hybrid DFT (HSE06) predicts that Zn2HgP6F6 (space group C2/m) has a calculated minimum vertical band gap of 1.826 eV. hybrid DFT (HSE06) gives Ni2NpPb2 (space group I4/mmm, tetragonal) a net spin moment of 0.0 Bohr magnetons per atom. MS0 gives CdCs2Te2 (space group Ibam, orthorhombic) (remark: doubtful: it includes the strain energy of another functional's geometry) a heat of formation of -1.0 eV atom⁻¹. SevenNet-l3i5 (machine-learned potential) gives Ta5WRu6 (space group Immm) a lowest Γ-point phonon frequency excluding acoustic modes (imaginary reported as negative) of 31.88 cm-1. DFT (PBEsol) predicts that Cu2Ge (space group Fm-3m) has an electronic density of states near the Fermi level (within about 0.2 eV) of 0.376 states/eV per atom and a mean carrier speed at the Fermi energy of 10.52 10⁵ m/s. hybrid DFT (HSE06) predicts that HfPd (space group P4/nmm, tetragonal) has an electronic density of states near the Fermi level (within about 0.2 eV) of 0.517 states/eV per atom and a mean carrier speed at the Fermi energy of 3.160 10⁵ m/s. OFR2 predicts that CrN4NbTi2 (space group C2/m, monoclinic) has a calculated E_g of 0.0 eV. DFT (PBEsol) predicts that Ge2Pd (space group Cmce, orthorhombic) ([001] axis strained uniaxially by +1.5%) has a V/N of 17 Å³/atom. DFT (r2SCAN) gives LaY4 (space group I4/m, tetragonal) a mass per unit volume of 4.814 g/cm3, a mean nearest-neighbor separation of 3.622 angstrom, a lattice parameter along the a axis of 8.124 angstrom, a c lattice constant of 5.169 angstrom and a shortest interatomic distance involving Y of 3.617 angstrom. DFT (r2SCAN) gives Ca3Ga4Si2 (space group C2/m) a lattice parameter along the a axis of 11.40 angstrom, a length of lattice vector b of 4.150 angstrom, a c lattice constant of 8.424 angstrom, a mass per unit volume of 3.827 g/cm3, a mean nearest-neighbor separation of 2.657 angstrom and a β angle of the conventional unit cell of 97.54 degrees. DFT (r2SCAN) gives O4SnZr (space group Pmm2, orthorhombic) a configurational energy (I41md ordering taken as zero) of -11.82 meV per atom. DD-r²SCANH gives H4Li3NaSe4 (space group P2, monoclinic) a calculated minimum vertical band gap of 5.215 eV.